First-principles data

crystal, space group, case, method, remark, surface energy [J/m2]
GeNi2PSr2, "P2_1, monoclinic", "(110) facet, non-spin-polarized", r2SCAN meta-GGA, -, 1.0
Ba2GeO3Sc2, "P4/nmm, tetragonal", (001) facet, r2SCAN meta-GGA, -, 0.6
K2MoO12Ta2Te, "C2, monoclinic", (110) facet, r2SCAN meta-GGA, -, 0.9
As3B14P11, "P-4m2, tetragonal", (001) facet, r2SCAN+rVV10, may be polar, 2.1
O4WY, "P2/c, monoclinic", (010) facet, r2SCAN meta-GGA, -, 0.9
Ga3Ge2Ni3, "R3m, rhombohedral", "(10-11) facet, non-spin-polarized", r2SCAN meta-GGA, -, 1.2
PtSbAs, Pca21, (100) surface, r2SCAN+rVV10, -, 1.2
Ba2IrAu2, Cmcm, (150) surface, r2SCAN meta-GGA, -, 0.6
As2Ca3Se2Zn2, "R-3m, rhombohedral", (10-17) facet, r2SCAN+rVV10, -, 0.6
As2GeSe4, "P4_2/m, tetragonal", (120) facet, r2SCAN+rVV10, -, 0.3
N3V32, "P2/m, monoclinic", (100) facet, r2SCAN meta-GGA, -, 2.8
La3Ru2Tm2, "C2/c, monoclinic", (111) facet, r2SCAN meta-GGA, -, 0.9
Ga4NiTb, "Cmcm, orthorhombic", "(112) facet, non-spin-polarized", r2SCAN meta-GGA, -, 1.1
C6HfN6Ru, "Fm-3m, cubic", (100) facet, r2SCAN meta-GGA, -, 0.7
K3Sc7Se15Zr3, "Cm, monoclinic", (001) facet, DFT (PBEsol), -, 0.3
AcRhSi3, "Cmcm, orthorhombic", (110) facet, r2SCAN meta-GGA, -, 1.0
Cl7TlY2, "P2_1/c, monoclinic", (001) facet, r2SCAN+rVV10, -, 0.1
BeGa2Te4, I-4, (101) surface, r2SCAN+rVV10, may be polar, 0.5
Nb3Ru, Fm-3m, (331) surface, r2SCAN+rVV10, -, 3.1
Cu4V3, "I4/mmm, tetragonal", (001) facet, r2SCAN meta-GGA, -, 1.8
Nb2O7Sn, "C2/c, monoclinic", (11-1) facet, r2SCAN meta-GGA, -, 1.0
Ag4NiSn4, "P-6m2, hexagonal", "(11-21) facet, non-spin-polarized", r2SCAN meta-GGA, -, 0.7
Hf4N5, "I4/m, tetragonal", (130) facet, r2SCAN meta-GGA, -, 1.4
C4Lu4Ta, "C2/m, monoclinic", (11-2) facet, r2SCAN meta-GGA, -, 1.2
Hf4LiO39ScZr15, "P1, triclinic", (001) facet, r2SCAN meta-GGA, may be polar, 1.3
CaMgS4Sn, "P2/m, monoclinic", (10-1) facet, r2SCAN+rVV10, -, 0.6
CRe2, "P6_3/mmc, hexagonal", (10-13) facet, r2SCAN meta-GGA, -, 4.0
LaVO4, I41/a, (001) surface, r2SCAN meta-GGA, -, 0.7
Sr2HfSi8O20, I422, (001) surface, r2SCAN meta-GGA, may be polar, 3.6
beta-GeS2, "P2_1/c, monoclinic", (001) facet, r2SCAN+rVV10, -, 0.1
Ca4PrTb3Al4Te16, P1, (10-1) surface, r2SCAN+rVV10, -, 0.5
CsMoO7Re, "Cc, monoclinic", (130) facet, r2SCAN+U+rVV10, perhaps lowered by a distortion, 0.5